## monoclinic HfO2 (space group P21/c), C-W pair (C_O–W_Hf), O site (3 × Hf, 2.04–2.14 Å), q = 0
r²SCAN results
remark: such values missed their lab check
ΔE_B(O 1s) w.r.t. perfect bulk (initial-state approx., 1 atom, 3.4 Å from defect center): 0.02 eV
initial-state chemical shift of the O 1s binding energy with respect to the defect-free host, averaged over 3 atoms located 3.6 Å from the center of the defect: 0.03 eV

## alpha-Al2O3 (space group R-3c), Re on Al's site, charge +4
r²SCAN results
remark: such values missed their lab check
initial-state chemical shift of the O 1s binding energy with respect to the defect-free host, averaged over 3 atoms located 1.8 Å from the center of the defect: 4.27 eV
initial-state chemical shift of the O 1s binding energy with respect to the defect-free host, averaged over 3 atoms located 1.9 Å from the center of the defect: 3.44 eV
initial-state chemical shift of the O 1s binding energy with respect to the defect-free host, averaged over 3 atoms located 3.2 Å from the center of the defect: 1.66 eV

## m-ZrO2, Nb-Sr pair (Nb_Zr–Sr_Zr), charge state -1
r²SCAN results
remark: such values missed their lab check
ΔE_B(O 1s) w.r.t. perfect bulk (initial-state approx., 1 atom, 3.0 Å from defect center): 0.02 eV
ΔE_B(O 1s) w.r.t. perfect bulk (initial-state approx., 1 atom, 3.1 Å from defect center): -0.47 eV
ΔE_B(O 1s) w.r.t. perfect bulk (initial-state approx., 1 atom, 3.5 Å from defect center): -0.62 eV
ΔE_B(O 1s) w.r.t. perfect bulk (initial-state approx., 1 atom, 3.8 Å from defect center): 0.02 eV
ΔE_B(O 1s) w.r.t. perfect bulk (initial-state approx., 1 atom, 3.9 Å from defect center): -0.53 eV
ΔE_B(O 1s) w.r.t. perfect bulk (initial-state approx., 1 atom, 4.0 Å from defect center): 0.14 eV

## monoclinic Ga2O3, Hf-Mg pair (Hf_Ga–Mg_Ga), Ga site (6 × O, 1.94–2.07 Å), q = 0
r²SCAN results
remark: such values missed their lab check
ΔE_B(O 1s) w.r.t. perfect bulk (initial-state approx., 1 atom, 3.3 Å from defect center): -0.75 eV
initial-state ΔE_B(O 1s), defective minus perfect crystal, for a single atom 3.4 Å from the defect centre (lower signed value of 2 site types there): -0.48 eV
initial-state O 1s core-level binding energy shift relative to the pristine crystal for an atom 3.4 Å from the defect center (higher value of 2 inequivalent site types at that distance): 0.27 eV
ΔE_B(O 1s) w.r.t. perfect bulk (initial-state approx., 1 atom, 3.5 Å from defect center): 0.08 eV

## ordered Hf0.5Zr0.5O2 (space group Pc), Y-H pair (Y_Hf–H_i), polar o-phase, (001) planes stacked Hf/Zr/Hf/Zr, q = -2
r²SCAN results
remark: such values missed their lab check
initial-state ΔE_B(O 1s), defective minus perfect crystal, for a single atom 3.2 Å from the defect centre (lower signed value of 2 site types there): -0.51 eV
initial-state O 1s core-level binding energy shift relative to the pristine crystal for an atom 3.2 Å from the defect center (higher value of 2 inequivalent site types at that distance): -0.29 eV
ΔE_B(O 1s) w.r.t. perfect bulk (initial-state approx., 1 atom, 3.3 Å from defect center): -0.47 eV
initial-state chemical shift of the oxygen 1s binding energy, referenced to the perfect host, for the atom with the 3rd highest value among 3 distinct kinds located 3.4 Å from the centre of the defect: -0.53 eV
initial-state ΔE_B(O 1s) w.r.t. perfect crystal (one atom at r = 3.4 Å from defect center, 2nd highest value of 3 site types at this r): -0.38 eV
initial-state ΔE_B(O 1s), defective minus perfect crystal, for a single atom 3.4 Å from the defect centre (highest signed value of 3 site types there): -0.11 eV